Calculated properties

| formula | system | functional | remark | free-surface segregation energy from a substitutional site in bulk Ir (negative if bound) (solute at its most stable site on either fracture surface) [eV] |
|---|---|---|---|---|
| Ti solute at the Σ7(321)[-111] STGB of fcc Ir | A = 0.83 nm² per solute | r²SCAN | not checked against measurements | -0.37 |